C16H17NO5 (space group No. 2) / r2SCAN + SOC / valence-band spin splitting: 0.00 meV / coefficient α of the SOC-induced valence-band spin splitting: 0.00 eV Å / conduction-electron spin splitting: 0.00 meV / conduction-band spin-splitting constant α: 0.00 eV Å
sodium copper manganese sulfide Na2Cu2MnS4 (space group No. 12) / HSE / computed electronic band gap: 0.00 eV
hafnium selenide Hf3Se4 (space group No. 176) / r²SCAN / Vzz at the Hf nucleus: 9.14 ×10²¹ V/m² / Hf quadrupolar asymmetry parameter ηQ: 0.67 / Hf quadrupolar coupling constant CQ (absolute value): 745 MHz / highest nuclear quadrupole resonance frequency of hafnium: 152 MHz
V3CoNi4 intermetallic (space group No. 139) / r²SCAN / ⟨q_Bader⟩(V): 0.88 e / ⟨q_Bader⟩(Co): -0.23 e / ⟨q_Bader⟩(Ni): -0.60 e
Zr3Pd4In2 (space group P-3m1) / r²SCAN / R at λ = 450 nm: 43 % / R at λ = 550 nm: 47 % / R at λ = 633 nm: 49 % / R at λ = 650 nm: 50 %
La2Pd6Al intermetallic (space group No. 164) / r²SCAN / formation energy per atom: -0.88 eV atom⁻¹
EuAuCd intermetallic (space group No. 62) / r²SCAN / intraband plasma frequency: 2.47 eV / RMS Fermi velocity: 2.84 ×10⁵ m/s / ρ0λ product: 25.5 ×10⁻¹⁶ Ω m² / lowest Drude plasma frequency: 2.16 eV / maximum plasma energy ħω_p: 2.74 eV / product of bulk resistivity and mean free path (ρ0λ) along the optimal axis: 22.7 ×10⁻¹⁶ Ω m²
betaII-lithium manganese silicate / r2SCAN+U / Mn quadrupolar coupling constant CQ (absolute value): 27.3 MHz / highest nuclear quadrupole resonance frequency of manganese: 7.83 MHz / Vzz at the Si nucleus: 0.28 ×10²¹ V/m² / Si quadrupolar asymmetry parameter ηQ: 0.71